DFT results

gallium arsenide, sulfur atom occupying an arsenic lattice site neighboring a vacancy on the gallium sublattice, charge -1, spin 1/2, about Cs symmetry, nucleus: As with 3 Ga at 2.43 to 2.47 Å, with the most spin, mean of 2 alike / DD-PBE0 on HSE06 geometries (remark: the isotropic part lacks core polarization) / isotropic ⁷⁵As hyperfine coupling a 324 MHz / axial ⁷⁵As hyperfine coupling b (A∥ = a + 2b) 75.6 MHz